tetragonal InAlAu10Mn2 (I4/mmm), without spin polarization | AM05 | density of states within about 0.4 eV of the Fermi energy 1.329 states/eV per atom
monoclinic Ni2PtPdZr4Si4 (Pm) | hybrid DFT (HSE06) | mean Zr-site bond distance (CN = 10) 2.808 angstrom
triclinic Li4B4TeSSe6 (P1) | PET-OMAD-S (machine-learned potential) | Hill-averaged shear modulus GH 27.61 GPa | VRH-averaged elastic modulus E 70.50 GPa | Poisson's ratio (Voigt–Reuss–Hill average) 0.277 | longitudinal sound speed in the polycrystalline material 4.630 km/s | transverse elastic wave velocity in the polycrystal 2.573 km/s | θD from elastic constants 328.4 K
monoclinic Ta2NiSe6 (C2/m), 0.5 GPa | rVV10 | density of states within about 0.2 eV of the Fermi energy 0.200 states/eV per atom
Rb2LiCdF6 (Fm-3m) | PET-MAD-S 1.6 (machine-learned potential) | formation energy per atom -2.61 eV atom⁻¹
trigonal VW2S4Se2 (P3m1), FM ordering | r2SCAN+D3(BJ) | magnetic moment per atom 0.11 μ_B/atom
cubic Mg5Eu (F-43m) | HSE12s | magnetic moment per atom 1.19 μ_B/atom
monoclinic Zr2BiNaO6 (C2/m) | mBJ | calculated direct gap Eg,dir 4.467 eV
tetragonal AuSr2LiO4 (P4/mmm), +1% equibiaxial strain in (001) | mBJ | mh* (harmonic average over directions) 1.572 m₀
orthorhombic Al2Hg2FeMn3 (Fmmm) | LDA (VWN) | calculated band gap 0.00 eV
tetragonal CoFeSn2Zr2 (P4212) | DFT (PBEsol) | formation energy per atom -0.43 eV atom⁻¹
orthorhombic MoNbTe4 (Amm2), +0.8% [100] uniaxial strain | r2SCAN+rVV10 | calculated band gap 0.00 eV
rhombohedral Al3Sc2BN6 (R3), +2% equibiaxial strain in (0001) | SOGGA | volume per atom 10.7 Å³/atom
tetragonal Co4NbGe3 (I4/mmm) | DFT (r2SCAN) (remark: doubtful: it relaxed to a cell whose proportions differ from the given one's by over 8%) | bulk modulus B 185 GPa
trigonal Zn5MgSe2Te4 (P3m1) | SCAN | calculated band gap 1.12 eV
In2Al3As3Sb2 (Imm2), +1% biaxial strain in the (001) plane | PBE0 | calculated direct gap Eg,dir 1.668 eV
cubic CdBa2SeO6 (Fm-3m) | SevenNet-0 (machine-learned potential) | Hill-averaged shear modulus GH 47.96 GPa | VRH-averaged elastic modulus E 125.7 GPa | second-order elastic constant C11 164.8 GPa | second-order elastic constant C12 83.22 GPa | second-order elastic constant C44 53.41 GPa | Poisson's ratio (Voigt–Reuss–Hill average) 0.310
trigonal CaRbSbI6 (P312) | PBEsol0 | calculated band gap 3.94 eV
cubic Co6Hf2B (Fm-3m) | vdW-DF2 | density of states within about 0.2 eV of the Fermi energy 0.601 states/eV per atom | spin polarisation in the vicinity of the Fermi level -36.23 % | maximum spin magnetic moment on a single atom 0.551 μ_B
Li2CdSi (Fm-3m) | rVV10 | second-order elastic constant C44 42.06 GPa | Poisson's ratio (Voigt–Reuss–Hill average) 0.327
tetragonal SnIr2LaSi (I4mm) | DFT (PBEsol) (remark: without LO-TO splitting) | highest optical phonon frequency at Γ 372 1/cm
rhombohedral Y8Te3 (R-3m), 4 GPa | AM05 | density of states within about 0.4 eV of the Fermi energy 1.096 states/eV per atom
monoclinic C10F8N2 (P21/c) | r2SCAN+D3(BJ) | volume per atom 13.2 Å³/atom
orthorhombic Nb2CaKO6 (Cmmm) | DFT-LDA | density of states within about 0.2 eV of the Fermi energy 0.176 states/eV per atom
perovskite GaYO3 (Pnma) | DFT (r2SCAN) | mh* (harmonic average over directions) 1.214 m₀
triclinic Bi2Y4Se9 (P-1), in the unit cell of Bi2Sb4Se9 | HSE06+D3(BJ) (remark: doubtful) | me* 0.57 m₀
monoclinic Hg2Mn3MgTe6 (C2) | PET-OMat-S (machine-learned potential) | bulk modulus B 36 GPa
C14H14N4O4 (P-1), at 2 GPa | TASK | calculated direct gap Eg,dir 1.950 eV
monoclinic Mn8CaSrAs4 (P2/m) | DFT (PBEsol) (remark: doubtful) | density of states within about 0.4 eV of the Fermi energy 0.716 states/eV per atom | spin polarisation in the vicinity of the Fermi level 10.06 % | maximum spin magnetic moment on a single atom 2.167 μ_B
Pb2ZnS2Se (Cmc21), -0.5% biaxial strain in the (001) plane | N12-SX | calculated band gap 1.70 eV
Ga3PBi2 (P4/mmm), on the lattice of In3PBi2 | hybrid DFT (HSE06) | density of states within about 0.2 eV of the Fermi energy 0.471 states/eV per atom
rhombohedral Ni3CoFe (R3m), 8 GPa | DFT (PBEsol) | volume per atom 10.2 Å³/atom